{"formula": "InGaZnO4 (amorphous)", "case": "O atom (bonded to 1 In and 3 Zn; 3.86 Å from the defect) at an O vacancy holding one H (charge -1; as H on metal; the missing O was bonded to 1 Ga and 2 Zn; nearest metals Ga at 1.7 Å, Zn at 1.9 Å, Zn at 2.1 Å, Ga at 3.2 Å and Ga at 3.6 Å)", "xc": "HSE06 on r2SCAN geometries", "remark": "such values missed their lab check; a learned potential made the glass; it may ionize in a larger cell; metals trap two of the electrons, and in HSE06 such forms are almost never as stable as charge +1", "oxygen-17 quadrupolar coupling C_Q [MHz]": -2.61}
{"formula": "amorphous In-Ga-Zn-O (In:Ga:Zn = 10:1:1)", "case": "O atom (bonded to 3 In at 2.04 to 2.15 Å), pristine, quenched model 1", "xc": "r2SCAN with semicore states", "remark": "such values missed their lab check; a learned potential made the glass", "oxygen-17 quadrupolar coupling C_Q [MHz]": 4.47}
{"formula": "amorphous In-Ga-Zn-O (In:Ga:Zn = 3:1:2)", "case": "O atom (bonded to 1 In, 1 Ga and 1 Zn at 1.84 to 2.06 Å), pristine, quenched model 5", "xc": "HSE06 on r2SCAN geometries", "remark": "such values missed their lab check; a learned potential made the glass", "oxygen-17 quadrupolar coupling C_Q [MHz]": 5.79}
{"formula": "amorphous In-Ga-Zn-O (In:Ga:Zn = 1:4:1)", "case": "O atom (bonded to 1 In, 1 Ga and 1 Zn; 2.90 Å from the defect) at an O vacancy holding one H (charge +1; as H on metal; the missing O was bonded to 3 Ga; nearest metals Ga at 1.8 Å, Ga at 2.3 Å, Ga at 2.8 Å, Ga at 3.0 Å and Ga at 3.1 Å)", "xc": "r2SCAN meta-GGA", "remark": "such values missed their lab check; a learned potential made the glass", "oxygen-17 quadrupolar coupling C_Q [MHz]": 5.65, "asymmetry parameter η of the electric field gradient tensor": 0.43}
{"formula": "amorphous In-Ga-Zn-O (In:Ga:Zn = 2:1:1)", "case": "O atom (bonded to 2 In and 1 Ga; to 2 In, 1 Ga and 1 Zn without the defect; 2.70 Å from the defect) at an O vacancy holding two H (charge 0; as two H on metals; the missing O was bonded to 2 Ga and 1 Zn; nearest metals Ga at 1.9 Å, Zn at 1.9 Å, Ga at 2.2 Å, Ga at 2.8 Å and In at 3.6 Å)", "xc": "r2SCAN meta-GGA", "remark": "such values missed their lab check; a learned potential made the glass; includes a lasting rearrangement of the glass", "oxygen-17 quadrupolar coupling C_Q [MHz]": 4.91, "asymmetry parameter η of the electric field gradient tensor": 0.42}
{"formula": "a-InZnO (In:Zn = 1:2)", "case": "O atom (bonded to 1 In and 3 Zn at 1.95 to 2.25 Å), pristine, quenched model 1", "xc": "r2SCAN meta-GGA", "remark": "such values missed their lab check; a learned potential made the glass", "oxygen-17 quadrupolar coupling C_Q [MHz]": -3.36, "asymmetry parameter η of the electric field gradient tensor": 0.22}
{"formula": "amorphous In-Ga-Zn-O (In:Ga:Zn = 5:1:6)", "case": "O atom (bonded to 2 In and 2 Zn at 1.99 to 2.19 Å), pristine, quenched model 3", "xc": "LAK on r2SCAN geometries", "remark": "such values missed their lab check; a learned potential made the glass; the sign means little, as η is near 1", "oxygen-17 quadrupolar coupling C_Q [MHz]": 3.04}
{"formula": "a-InGaO (In:Ga = 1:2)", "case": "O atom (bonded to 1 In and 2 Ga; 2.83 Å from the defect) at interstitial H (charge -1; as H on metal; nearest metals Ga at 1.8 Å, In at 1.9 Å, In at 2.7 Å, Ga at 2.9 Å and Ga at 3.4 Å)", "xc": "r2SCAN meta-GGA", "remark": "such values missed their lab check; a learned potential made the glass; usually not the lowest form at this charge", "oxygen-17 quadrupolar coupling C_Q [MHz]": 4.26, "asymmetry parameter η of the electric field gradient tensor": 0.62}
{"formula": "amorphous In-Ga-Zn-O (In:Ga:Zn = 1:2:1)", "case": "O atom (bonded to 3 Ga; 2.72 Å from the defect) at interstitial H (charge -1; as H on metal; nearest metals Ga at 1.6 Å, Ga at 2.4 Å, Ga at 2.7 Å, Ga at 2.8 Å and Zn at 3.4 Å)", "xc": "LAK on r2SCAN geometries", "remark": "such values missed their lab check; a learned potential made the glass; usually not the lowest form at this charge", "oxygen-17 quadrupolar coupling C_Q [MHz]": 4.75}
{"formula": "amorphous In-Ga-Zn-O (In:Ga:Zn = 1:3:2)", "case": "O atom (bonded to 2 Ga and 2 Zn; 2.48 Å from the defect) (the lower in coupling of 2 such) at an O vacancy holding two H (charge 0; as two H on metals; the missing O was bonded to 1 Ga and 3 Zn; nearest metals Ga at 1.8 Å, Zn at 2.0 Å, Zn at 2.2 Å, Zn at 2.2 Å and Ga at 3.0 Å)", "xc": "LAK on r2SCAN geometries", "remark": "such values missed their lab check; a learned potential made the glass", "oxygen-17 quadrupolar coupling C_Q [MHz]": -3.55}
{"formula": "amorphous In-Ga-Zn oxide (In:Ga:Zn = 2:1:2)", "case": "O atom (bonded to 2 In, 1 Ga and 1 Zn; to 1 In, 1 Ga and 2 Zn without the defect; 3.28 Å from the defect) at interstitial H (charge -1; as a hydroxyl; nearest metals Ga at 2.4 Å, Zn at 2.4 Å, Zn at 2.6 Å, Zn at 2.7 Å and Zn at 2.9 Å)", "xc": "HSE06 on r2SCAN geometries", "remark": "such values missed their lab check; a learned potential made the glass; metals trap two of the electrons, and in HSE06 such forms are almost never as stable as charge +1; includes a lasting rearrangement of the glass", "oxygen-17 quadrupolar coupling C_Q [MHz]": 3.57}
{"formula": "a-InGaO (In:Ga = 1:1)", "case": "O atom (bonded to 3 In and 1 Ga; 3.19 Å from the defect) at an O vacancy (charge 0; the missing O was bonded to 4 In; nearest metals In at 1.7 Å, In at 2.1 Å, In at 2.5 Å, In at 2.6 Å and Ga at 3.8 Å)", "xc": "HSE06 on r2SCAN geometries", "remark": "such values missed their lab check; a learned potential made the glass; includes a lasting rearrangement of the glass", "oxygen-17 quadrupolar coupling C_Q [MHz]": 2.83}
{"formula": "a-GaZnO (Ga:Zn = 1:1)", "case": "O atom (bonded to 2 Ga and 1 Zn at 1.87 to 1.96 Å), pristine, quenched model 2", "xc": "r2SCAN meta-GGA", "remark": "such values missed their lab check; a learned potential made the glass", "oxygen-17 quadrupolar coupling C_Q [MHz]": 4.81, "asymmetry parameter η of the electric field gradient tensor": 0.48}
{"formula": "amorphous In-Ga-Zn-O (In:Ga:Zn = 2:2:1)", "case": "O atom (bonded to 1 In and 2 Zn; 2.73 Å from the defect) at interstitial H (charge -1; as a hydroxyl; nearest metals Ga at 2.4 Å, Zn at 2.4 Å, Ga at 2.6 Å, In at 2.8 Å and Zn at 2.9 Å)", "xc": "r2SCAN meta-GGA", "remark": "such values missed their lab check; a learned potential made the glass; it may ionize in a larger cell; metals trap two of the electrons, and in HSE06 such forms are almost never as stable as charge +1", "oxygen-17 quadrupolar coupling C_Q [MHz]": 5.14, "asymmetry parameter η of the electric field gradient tensor": 0.63}
{"formula": "amorphous In-Ga-Zn oxide (In:Ga:Zn = 5:1:3)", "case": "O atom (of a hydroxyl; neighbours Ga at 1.95 Å (which has 4 O), Zn at 1.96 Å (4 O), In at 2.43 Å (5 O); H at 1.082 Å; 1.08 Å from the defect) at interstitial H (charge -1; as a hydroxyl; nearest metals Zn at 2.4 Å, Ga at 2.5 Å, In at 2.6 Å, In at 2.7 Å and In at 2.8 Å)", "xc": "LAK on r2SCAN geometries", "remark": "such values missed their lab check; a learned potential made the glass; metals trap two of the electrons, and in HSE06 such forms are almost never as stable as charge +1; the sign means little, as η is near 1", "oxygen-17 quadrupolar coupling C_Q [MHz]": 1.85, "asymmetry parameter η of the electric field gradient tensor": 0.90}
{"formula": "In2O3 (amorphous)", "case": "O atom (neighbours In at 2.15 Å (which has 5 O), In at 2.16 Å (6 O), In at 2.31 Å (6 O), In at 2.37 Å (5 O); 2.53 Å from the defect) at interstitial H (charge -1; as H on metal; nearest metals In at 1.9 Å, In at 2.0 Å, In at 2.9 Å, In at 3.0 Å and In at 3.2 Å)", "xc": "r2SCAN meta-GGA", "remark": "such values missed their lab check; a learned potential made the glass; usually not the lowest form at this charge", "oxygen-17 quadrupolar coupling C_Q [MHz]": 3.13, "asymmetry parameter η of the electric field gradient tensor": 0.26}
{"formula": "a-InGaO (In:Ga = 3:1)", "case": "O atom (bonded to 1 In and 2 Ga; 3.18 Å from the defect) at an O vacancy (charge 0; the missing O was bonded to 1 In and 2 Ga; nearest metals Ga at 1.6 Å, Ga at 1.9 Å, In at 2.0 Å, Ga at 3.2 Å and In at 3.2 Å)", "xc": "HSE06 on r2SCAN geometries", "remark": "such values missed their lab check; a learned potential made the glass", "oxygen-17 quadrupolar coupling C_Q [MHz]": -4.08}
{"formula": "amorphous In-Ga-Zn oxide (In:Ga:Zn = 1:1:2)", "case": "O atom (bonded to 4 Zn; 3.12 Å from the defect) at an O vacancy (charge +2; the missing O was bonded to 2 Ga and 1 Zn; nearest metals Ga at 2.1 Å, Zn at 2.4 Å, Zn at 3.1 Å, Ga at 3.2 Å and Zn at 3.5 Å)", "xc": "HSE06 on r2SCAN geometries", "remark": "such values missed their lab check; a learned potential made the glass", "oxygen-17 quadrupolar coupling C_Q [MHz]": -2.77}
{"formula": "a-InGaO (In:Ga = 1:5)", "case": "O atom (bonded to 3 Ga at 1.90 to 1.97 Å), pristine, quenched model 1", "xc": "r2SCAN meta-GGA", "remark": "such values missed their lab check; a learned potential made the glass", "oxygen-17 quadrupolar coupling C_Q [MHz]": 5.99, "asymmetry parameter η of the electric field gradient tensor": 0.27}
{"formula": "Ga2O3 (amorphous)", "case": "O atom (of a hydroxyl; neighbours Ga at 1.87 Å (which has 4 O), Ga at 1.89 Å (4 O); H at 0.975 Å; 0.98 Å from the defect) at an O vacancy holding two H (charge +2; as one H on metal and a hydroxyl; the missing O was bonded to 3 Ga; nearest metals Ga at 1.8 Å, Ga at 1.9 Å, Ga at 2.4 Å, Ga at 3.1 Å and Ga at 3.5 Å)", "xc": "LAK on r2SCAN geometries", "remark": "such values missed their lab check; a learned potential made the glass; the sign means little, as η is near 1", "oxygen-17 quadrupolar coupling C_Q [MHz]": -5.49, "asymmetry parameter η of the electric field gradient tensor": 0.94}
{"formula": "a-InZnO (In:Zn = 1:1)", "case": "O atom (bonded to 2 In and 1 Zn; 3.06 Å from the defect) at interstitial H (charge +1; as a hydroxyl; nearest metals In at 2.5 Å, In at 2.6 Å, In at 2.9 Å, In at 3.2 Å and Zn at 3.2 Å)", "xc": "r2SCAN meta-GGA", "remark": "such values missed their lab check; a learned potential made the glass; includes a lasting rearrangement of the glass", "oxygen-17 quadrupolar coupling C_Q [MHz]": -2.72, "asymmetry parameter η of the electric field gradient tensor": 0.80}
{"formula": "amorphous In-Ga-Zn-O (In:Ga:Zn = 1:3:6)", "case": "O atom (bonded to 1 In, 1 Ga and 2 Zn at 1.87 to 2.36 Å), pristine, quenched model 3", "xc": "HSE06 on r2SCAN geometries", "remark": "such values missed their lab check; a learned potential made the glass", "oxygen-17 quadrupolar coupling C_Q [MHz]": -3.30}
{"formula": "amorphous In-Ga-Zn-O (In:Ga:Zn = 3:1:1)", "case": "O atom (bonded to 4 In; 2.83 Å from the defect) at an O vacancy (charge 0; the missing O was bonded to 3 In; nearest metals In at 1.7 Å, In at 2.0 Å, In at 2.6 Å, Zn at 3.3 Å and In at 3.6 Å)", "xc": "r2SCAN meta-GGA", "remark": "such values missed their lab check; a learned potential made the glass", "oxygen-17 quadrupolar coupling C_Q [MHz]": 3.58, "asymmetry parameter η of the electric field gradient tensor": 0.17}